| crystal | case | theory | remark | integrated IR absorption intensity per cell, summed over both in-plane polarisations [km/mol] |
|---|---|---|---|---|
| α-cristobalite SiO2(101) with 4.9 single silanols per nm² | band of the Si-O stretch of O bonded to Si and Y (the lower in wavenumber of 2 such; one mode per cell) at the reacting site after the step Y-O-H* + HfCl4 → Y-O-HfCl3* + HCl (earlier: YCp3 binds at O-H and loses Cp as CpH, then H2O replaces the grafted group's Cp with OH, releasing CpH (twice)), 1.6 nm² cell | PBEsol | not checked against measurements; another conformer than in r2SCAN+rVV10; one OH had gained or lost an atom beforehand, which the equation doesn't show; the product may have lower forms; rough, from few k-points | 610 |